First-principles data

compound, space group, experimental value, functional, calculated band-gap energy [eV]
SrHfO3 (strontium hafnate), P4/mbm, "SrHfO3 (cubic perovskite, Pm-3m): band gap 6.1 eV", BLYP, 3.61